Simulation summary

Calculations on La on Ca's site next to Na on Ca's site in CaF2 (Fm-3m) (in its lowest form at each charge) with DD-r²SCAN (remark: the supercell may bias an open shell's anisotropy; not checked against measurements) yield a lower bound over defect orientations of the formation energy change per unit tensile biaxial strain in the (001) plane, charge +1, Fermi level at VBM of -144 meV/%, an upper bound over defect orientations of the formation energy change per unit tensile biaxial strain in the (001) plane, charge +1, Fermi level at VBM of -81 meV/%, a strain derivative of the defect formation energy for uniaxial stress along [110] (tensile strain positive), charge state +1, EF at the VBM, minimum over defect orientations of -44 meV/% and a max ∂E_form/∂ε for [110] uniaxial stress, tension positive, maximum taken over orientations, charge state q = +1, εF = VBM of -22 meV/%. Calculations on an O vacancy near the interface of orthorhombic HfO₂(100) on amorphous SiO₂ (5.7 Å into the amorphous SiO2 from interface 1, at a site bonded to 2 Si) with TASK (remark: one site in one model; shallow levels aren't counted; includes a wider rearrangement of the stack) yield a stable charge state with the Fermi level at the VBM of orthorhombic HfO₂ of 2 e and a stable charge state with the Fermi level at the CBM of orthorhombic HfO₂ of -2 e. With HSE, we obtain for Sn on P's site in InAlP2 (P-4m2) (remark: not checked against measurements) an upper limit of the stable charge-state range of 1 e and a lowest stable net charge of -1 e. Calculations on the reaction SiI3N(C(CH3)(NCH(CH3)2))(CH(CH3)2)* → SiI2N(C(CH3)(NCH(CH3)2))(CH(CH3)2)* + I* on Co/Si-terminated CoSi2(110) with harmonic transition-state theory on r²SCAN+rVV10//rev-vdW-DF2 (remark: the same calculation in rev-vdW-DF2 missed its lab check on barriers; further bonds break past the saddle) yield a common logarithm of the rate constant of the back reaction in s⁻¹ per site, at 300 °C and unit coverages of -9.2 and a log10 of the probability of reaction per surface impingement from the gas at 300 °C of -0.7. With transition-state theory on PBEsol with r²SCAN+rVV10's prefactor, we obtain for a single Cr adatom on clean GaN(101̄0) (remark: the same calculation in r2SCAN+rVV10 missed its lab check on barriers; the adatom is metastable, as it's lower once it enters or rearranges the surface; assumes that the spin changes freely along the path) a per-path rate constant for hopping in the direction with the second-lowest barrier at 25 °C of 7e-11 s⁻¹, a per-path rate constant for hopping in the direction with the second-lowest barrier at 100 °C of 3.1e-06 s⁻¹, a per-path rate constant for hopping in the direction with the second-lowest barrier at 250 °C of 0.60 s⁻¹ and a per-path rate constant for hopping in the direction with the second-lowest barrier at 400 °C of 510 s⁻¹. Calculations on phosphorus substituting for oxygen in α-Ga₂O₃ (R3̄c, rhombohedral) (charge +5, P relaxed off the site, like an interstitial beside a vacancy) with r²SCAN + T-matrix (remark: not checked against measurements; the defect's scattering is probably a little low; a charged defect's resonance can depend on the cell's size) yield a lowest resonance frequency of phonon scattering from scattering phase shifts, sharp and broad resonances alike of 2.6 THz. Calculations on hydroxylated α-Al2O3(1-102), with 4.1 terminal OH and 4.1 bridging OH per nm², after replacing 8.2 OH per nm² by F (1.22 nm² cell) with r²SCAN+rVV10 (remark: a rebuilt layer, which a real surface needn't reach; the starting surface has a lower form) yield a ⟨q_Bader⟩, added F, CN_Al = 2 of -0.90 e and a d_F-Al (avg.), added F bound to 2 Al of 1.822 Å. With binary-encounter-Bethe (BEB) theory on G0W0 levels//ωB97X-D3(BJ), we obtain for gaseous SiFBrI2 (name: bromofluorodiiodosilane) (remark: not checked against measurements) a kiz (Maxwellian, Te = 2 eV) of 6.5e-16 m³/s, a kiz (Maxwellian, Te = 3 eV) of 5.2e-15 m³/s, a kiz (Maxwellian, Te = 5 eV) of 3.2e-14 m³/s and a kiz (Maxwellian, Te = 10 eV) of 1.5e-13 m³/s. With r²SCAN+rVV10, we obtain for the reaction Si-N + HBr → Si-Br + H-N of one molecule with one Si-N bond in amorphous SiBCN with 8 at.% H (Si₂₈B₂₄N₅₄C₈H₁₀ model) (at one 1.76 Å bond picked for a low transition state, with the attacked Si bonded to 4 N, and the leaving N to 1 H and 2 Si at angles of 123° and 123° to the bond) (remark: the glass is a bond-switching model; this glass's gap and easiest reactions may be those of defects; the molecule splits at another bond first; the attacked bond doesn't fully break) a ZPE-corrected minus uncorrected reaction energy (both measured from the free gas and the empty glass) of 0.17 eV. Calculations on a C atom (in C12H29N3Ta; bonded to 2 H, N and C; one of 4 alike) of the adsorbed product of the step O-H* + Ta(NtBu)(NEt2)3 → O-Ta(NtBu)(NEt2)2* + HNEt2 on hydroxylated monoclinic HfO₂ (1̄11) facet with 2.3 terminal OH and 2.3 μ-OH groups per nm² (coverage 0.76 per nm²) with r²SCAN on r²SCAN+rVV10 geometries (remark: the product may have lower forms) yield a ground-state partial charge on C from Bader analysis of 0.38 e, a final-state partial charge on C from Bader analysis, including the charge of the core hole of -0.77 e, an increase in the adsorbate's Bader electron population with the core hole (an overestimate of the charge transfer) of 0.16 and an initial-state ΔBE(C 1s) range across like atoms (max − min) of 0.65 eV. With r²SCAN+rVV10, we obtain for the reaction GaCl3(g) → GaCl2* + Cl* (dissociative adsorption; GaCl2 goes to the In atom and Cl to the N atom) at two bonded surface atoms (bare In and bare N) on bare InN(112̄0) (1.40 nm² cell) (remark: not checked against measurements; other bonds change too) an energy of reaction, from isolated reactants to product of -1.92 eV. Calculations on lanthanum substituting for zirconium next to the hydrogen interstitial in HfZrO₄ (Pc, monoclinic) (polar orthorhombic phase, Hf and Zr in alternate (001) planes, charge +1, spin 1/2, about C1 symmetry, nucleus: La with 8 O at 2.30 to 2.91 Å and 1 H at 2.92 Å, part of the defect, 2.31 Å from the atom with the most spin) with DD-PBE0 on HSE06 geometries (remark: a lower, rearranged state exists) yield a spin density integrated over the atom's Voronoi cell of 0.033 electrons.